Calculated properties

SiH(CH<sub>3</sub>)<sub>3</sub>* dissociation into SiH(CH<sub>3</sub>)<sub>2</sub>* and CH<sub>3</sub>* on Si-precovered Mo(110) (10.7 Si/nm²), slab area 1.12 × 10⁻¹⁴ cm² per cell | RPBE//rev-vdW-DF2 (remark: the clean surface's value is doubtful; it binds differently on the clean surface) | E<sub>TS</sub>(covered) − E<sub>TS</sub>(clean), both relative to the gas phase 0.17 eV
dissociation of adsorbed CH<sub>3</sub>OH into adsorbed CH<sub>3</sub>O and H on CH<sub>2</sub>CHCH<sub>2</sub>-precovered Ru(0001) (2.9 CH<sub>2</sub>CHCH<sub>2</sub> per nm²), slab area 1.02 × 10⁻¹⁴ cm² per cell | rev-vdW-DF2 (remark: this method missed its lab check on clean surfaces' barriers; it binds differently on the clean surface) | E<sub>TS</sub>(covered) − E<sub>TS</sub>(clean), both relative to the gas phase -0.01 eV
reaction Rh(C2H4)2(acac)* → Rh(C2H4)(acac)* + C2H4* on Rh(211) precovered with 11.2 H per nm², 1.78 nm² cell, acac: acetylacetonate | RPBE//rev-vdW-DF2 (remark: DFT didn't follow the whole path; it binds differently on the clean surface) | E<sub>TS</sub>(covered) − E<sub>TS</sub>(clean), both relative to the gas phase 0.60 eV
reaction Ir(acac)3* → Ir(acac)2* + acac* on Ir(111) precovered with 3.7 CO per nm², 1.61 nm² cell, acac: acetylacetonate | RPBE//rev-vdW-DF2 (remark: the clean surface was searched harder than the layer; DFT didn't follow the whole path; the clean surface's value is doubtful) | E<sub>TS</sub>(covered) − E<sub>TS</sub>(clean), both relative to the gas phase 1.50 eV